rhombohedral SnSiC2 in #160; PET-OMat-S (machine-learned potential); elastic stiffness c44: 103.7 GPa
hexagonal ZrMoP2 in #187, (11-20) facet, 4.9 Å film; GGA-PBE; electron work function: 3.85 eV